SnPtS2Se2, sheet
functional: rSCAN
average electron effective mass: 0.51 mₑ

AlNbO$_{4}$ (aluminum niobate) [Pnc2, No. 30], (100) biaxial strain, ε = -0.75%
functional: MACE-MPA-0 (machine-learned potential)
volume: 10 Å^3/atom

ScPb$_{2}$TaO$_{6}$ [Pmm2, No. 25], (001) biaxial strain, ε = -0.5%
functional: GGA-PBEsol
unit-cell parameter a: 3.992 Å
unit-cell parameter b: 8.075 Å
cell parameter along the c axis: 4.197 Å
density: 9.036 g/cm³
average distance from each atom to its closest neighbor: 2.045 Å
shortest center-to-vertex distance in the Sc coordination polyhedron: 1.991 Å

MgScGaSnN$_{4}$ [Pm, No. 6]
functional: GGA-PBEsol
harmonic mean of the directional hole effective masses: 0.687 mₑ
Voigt–Reuss–Hill shear modulus: 56.97 GPa
Hill-averaged Young's modulus: 150.7 GPa